Simulation summary

According to r²SCAN+rVV10, CuZnGaSe$_{3}$ in C222$_{1}$, orthorhombic has a bulk modulus of 71 GPa.